DFT results

compound, space group, functional, calculated energy band gap [eV]
C16H15AgClN3, P-1, hybrid DFT (HSE06), 3.5
Ag3Sc3NpS8, R-3m, hybrid DFT (HSE06), 2.1
Ca4ZnO5, I4, GW (G0W0@r2SCAN), 5.5
AgPbOBr, P4/nmm, hybrid DFT (HSE06), 1.2